First-principles data

formula	symmetry	system	theory	remark	result
Ge	-	substitutional Pd, at the measured lattice, charge 0	DFT-r2SCAN	such values missed their lab check; the ground state's spin is unsure; one k-point can split like atoms by about 0.3 eV	initial-state chemical shift of the germanium 2p binding energy, referenced to the perfect lattice, for the atom with the higher value of 2 distinct kinds lying 3.9 Å from the centre of the defect 0.02 eV; average change in germanium 2p binding energy from its perfect-crystal value for 2 atoms 4.0 Å from the defect center (initial-state approximation) 0.03 eV; initial-state Ge 2p core-level binding energy shift relative to pristine bulk for an atom 4.1 Å from the defect center (3rd highest value among 3 inequivalent site types at that distance) -0.28 eV; initial-state Ge 2p core-level binding-energy shift relative to the perfect crystal, averaged over 2 atoms 4.1 Å from the defect center (2nd highest value among 3 site types at that distance) -0.11 eV; initial-state Ge 2p core-level binding-energy shift relative to the perfect crystal (single atom 4.1 Å from the defect center, highest value among 3 inequivalent sites at that distance) 0.02 eV; initial-state ΔBE(Ge 2p) vs. defect-free crystal (single atom at r = 4.2 Å from defect center) -0.24 eV
partially F-substituted Si(100)-(2×1):Br (one Br per dimer atom, 0.8 Br nm⁻² exchanged for F)	-	1.18 nm² cell	r2SCAN+rVV10	-	number of broken back bonds per cell 0
amorphous Ga-Zn mixed oxide with a molar Ga-to-Zn ratio of 1:2	-	Ga atom (bonded to 4 O at 1.83 to 1.86 Å) (the 2nd highest in coupling of 3 such), defect-free, quenched sample 4	HSE06 on r2SCAN geometries	such values missed their lab check; a learned potential made the glass	⁷¹Ga C_Q 17.0 MHz
4H-SiC	-	Si-on-C antisite adjacent to a Cl substitutional on C, 4H polytype, charge +2, spin 1/2, on the hexagonal site of C and the quasi-cubic site of C, about Cs symmetry, nucleus: Si with 4 C at 1.88 to 1.89 Å and 1 Si at 2.64 Å, 2.64 Å from the atom with the most spin, mean of 2 alike	DD-PBE0 on HSE06 geometries	-	N↑ − N↓ in the atom's Voronoi cell 0.045 electrons
amorphous In-Zn mixed oxide with a molar In-to-Zn ratio of 2:1	-	In atom (bonded to 5 O at 2.04 to 2.22 Å), defect-free, quenched sample 6	HSE06 on r2SCAN geometries	such values missed their lab check, which had only other elements; a learned potential made the glass; the sign means little, as η is near 1	indium-115 quadrupolar coupling C_Q -113 MHz
Mg1 Se8 Zn7	F-43m, cubic	P at an interstitial site, an ordered alloy	G0W0 from r2SCAN + r2SCAN relaxation energies	a lower state may be missing; the host's gap may be too narrow; not converged with the cell's size; not checked against measurements	transition level ε(+/0) measured from the VBM 1.63 eV; transition level ε(0/-) measured from the VBM 1.90 eV
dissociation of aqueous [B(C2O4)(OH)(H2O)] into H⁺ and [B(C2O4)(OH)2]⁻	-	ligand, in any protonation state: oxalate	ωB97M-V/C-PCM//B3LYP-D4 with no outer waters and a literature proton hydration energy	the same calculation in ωB97M-V/SMD missed its lab check	−log₁₀ K_a (T = 25 °C) -9.1
protolytic elimination of HCl from SiCl(CH3)3 + CH3CH2OH to form Si(CH3)3(OCH2CH3) in the gas phase	-	-	ωB97M-V//ωB97X-D3(BJ)	this method missed its lab check on activation energies	enthalpy barrier at 298 K with respect to the free reactants on the singlet potential energy surface 86.1 kJ mol⁻¹
hydrogenated amorphous silicon carbon nitride (SiCN:H) with 21 at.% H (model composition Si46N32C26H28)	-	reaction Si-H + H2 → Si-H + H2 of one molecule with one Si-H bond, at one 1.46 Å bond picked for a low product, with the attacked Si bonded to 1 H, 2 N and 1 C, and the leaving H to 1 Si	r2SCAN+rVV10	this method missed its lab check on reaction energies; the glass is a bond-switching model; this glass's gap and easiest reactions may be those of defects; an exchange, so it measures only a rearrangement of the glass	ΔG of reaction with the byproduct outgassed at 25 °C, 1 bar per gas 0.00 eV; ΔG of reaction with the byproduct outgassed at 400 °C, 1 bar per gas 0.00 eV; ΔG of reaction with the byproduct outgassed at 900 °C, 1 bar per gas 0.00 eV
solid Sm(C4H14NSi2)3(thf)2 (C4H14NSi2 has SMILES C[SiH](C)[N-][SiH](C)C)	-	molecular crystal, space group P21/c, 4 formula units per primitive cell	rev-vdW-DF2	this method missed its lab check on differences between like compounds; this functional's sublimation energies depend on the pseudopotentials	ΔE_sub (static, no vibrations) 172.2 kJ mol⁻¹; approximate solid-to-gas enthalpy change at 298 K (static energy change − 2RT) 167.2 kJ mol⁻¹; ΔE (crystal → unrelaxed gas-phase molecules) 179.1 kJ mol⁻¹; conformational energy change from the in-crystal to the relaxed gas-phase geometry -6.9 kJ mol⁻¹
α-Al2O3(0001) hydroxylated to 15.3 bridging OH/nm²	-	reaction O-H* + O-Y(OH)2* → (O)2Y(OH)* + H2O (condensation; following O-H* + YCp3 → O-Y(C5H5)2* + CpH and then O-Y(C5H5)2* + H2O → O-Y(C5H5)(OH)* + CpH and then O-Y(C5H5)(OH)* + H2O → O-Y(OH)2* + CpH; the grafted Y is bonded to one O and two OH of the surface), 1.37 nm² cell	RPBE//r2SCAN+rVV10	not checked against measurements	reaction energy to the separated products 0.98 eV; ΔE (reaction, separated products, best site found) 0.81 eV; reaction energy to the adsorbed products, before desorption 0.63 eV; energy cost of releasing the product molecule from the surface into the gas phase 0.35 eV
gas-phase dissociative electron attachment e⁻ + SiF3(StBu) → SiF2(StBu) + F⁻	-	-	CCSD(T)//ωB97X-D3(BJ)	not checked against measurements	thermochemical threshold at 0 K 3.60 eV